DFT results

According to Boltzmann equation in the hybrid HSE06, Ag2TiO3 in C2/c has a mean relative phonon linewidth at 300 K (HSE06) of 12.2 %. At the Boltzmann equation in r2SCAN+U level, NiY₂BaO₅ in Immm shows a proportion of κ_lat due to intermode phonon tunnelling at 300 K (Boltzmann transport, r²SCAN+U) of 14.84 % and an average frequency-normalised phonon broadening at 300 K from r2SCAN+U Boltzmann transport calculations of 4.45 %. At the r2SCAN+U level, Pr2MnZrO6 in P21/c (remark: 4f levels left out) shows a calculated minimum direct band gap of 3.07 eV. At the r2SCAN level, Zn₄TeS₃ in R3m shows an enthalpy of formation of -0.81 eV/atom. At the r2SCAN level, the (201) surface plane of Ti₃ScN₄ in Cmmm shows a surface energy σ of 1.46 J m⁻². At the r2SCAN+rVV10 level, Zr₂O₉P₂ in Cmce shows a shear modulus G of 66 GPa and a Young's modulus of 174 GPa. At the HSE06 level, In₄AsP₃ in P-43m shows a magnetic moment of 0.00 μB per atom. At the Boltzmann equation in r2SCAN level, HgMgS₂ in P-4m2 shows a relative coherence contribution to the lattice thermal conductivity at 300 K (BTE, r2SCAN) of 4.00 %, a ratio of κ_L in the most conductive direction to that in the least conductive at 300 K (Boltzmann transport, r²SCAN) of 2.25, a κ_lat along the lowest-conductivity axis (T = 300 K, BTE, r²SCAN) of 1.35 W m⁻¹ K⁻¹, a ⟨Γ/ω⟩ (phonon BTE, r2SCAN, 300 K) of 4.10 % and an avg. lattice thermal conductivity (LTC) at 300 K with the r2SCAN meta-GGA of 2.5 W m⁻¹ K⁻¹. According to r2SCAN, the (103) surface plane of Zn₂CdMgTe₄ in I-42m has a surface energy σ of 0.43 J m⁻². According to r2SCAN+U, orthorhombic CrYO₃ (remark: without LO-TO splitting) has an ω_max(Γ) of 704 1/cm. At the r2SCAN level, Ga₆PdLa in P4/mmm shows a root mean square Fermi velocity of 7.56 10⁵ m/s, a plasma frequency along the a axis of 5.25 eV, a b-axis plasma frequency of 5.25 eV and an unscreened plasma frequency along c of 3.45 eV. At the r2SCAN level, the (10-11) surface plane of RuLiO₃ in R3c (remark: may be polar) shows a surface energy σ of 1.23 J m⁻².